Computed values

[MACE-MPA-0 (machine-learned potential)] IrCo2Ni (space group P4/mmm, tetragonal): heat of formation = 0.08 eV/atom
[PET-OMAD-S (machine-learned potential)] Ta2NbN3 (space group P-6, hexagonal): heat of formation = -1.31 eV/atom
[rev-vdW-DF2] HfWCN (space group R3m) (remark: doubtful: it includes the strain energy of another functional's geometry): heat of formation = -0.81 eV/atom
[revPBE] YLuN2 (space group P4/mmm, tetragonal) (remark: doubtful: it includes the strain energy of another functional's geometry): heat of formation = -1.62 eV/atom
[GGA-PBE] Al2PSb (space group Ima2, orthorhombic): heat of formation = -0.32 eV/atom
[GGA-PBE] Cu6SnPb (space group Pmm2, orthorhombic) (remark: doubtful: it includes the strain energy of another functional's geometry): heat of formation = 0.10 eV/atom
[AM05] Ca3BaS (space group Pm-3m): heat of formation = -0.62 eV/atom
[RPBE] InGa (space group I-4m2, tetragonal) (remark: doubtful: it includes the strain energy of another functional's geometry): heat of formation = 0.10 eV/atom
[DFT-LDA] PdNiSi4 (space group R-3m, rhombohedral) (remark: doubtful: it includes the strain energy of another functional's geometry): heat of formation = -0.35 eV/atom
[r2SCAN+rVV10] BaSrSi4 (space group P-3m1, trigonal): heat of formation = -0.45 eV/atom
[PET-OMat-S (machine-learned potential)] Hf2WCrN2 (space group P4mm, tetragonal): heat of formation = -1.14 eV/atom
[GGA-PBE] WSSe, isolated sheet: heat of formation = -0.70 eV/atom